First-principles data

r²SCAN + SOC gives AgLaO₈Se₂ [P1̄] a valence spin splitting of 0.00 meV, a valence spin splitting coefficient α of 0.00 eV Å, a conduction spin splitting of 0.00 meV and a conduction spin splitting coefficient α of 0.00 eV Å.